Calculated properties

When HfNb₂TiO₈ (Pm) is calculated with DFT (r2SCAN), the DOS near EF (about ±0.4 eV) is 0.231 states/eV per atom.